[HSE] interstitial O near the interface of amorphous HfO2 on amorphous In3GaZn2O8, 1.0 Å into the amorphous HfO2 from interface 1, bonded to 2 Hf + 1 O + 1 Zn at charge +2, bonded to 1 Hf + 1 In + 1 Zn at charge -2 (remark: one site in one model; a metastable level; this method missed its lab check; includes rebonding): vertical transition level relative to the a-In3GaZn2O8 valence band maximum, q = -1 → -2 = 2.82 eV, lattice relaxation energy following the vertical -1 → -2 transition = 1.60 eV, vertical transition level relative to the a-In3GaZn2O8 valence band maximum, q = -2 → -1 = -0.04 eV, lattice relaxation energy following the vertical -2 → -1 transition = 1.26 eV, mass-weighted displacement ΔQ between charge states -1 and -2 = 5.8 amu^½ Å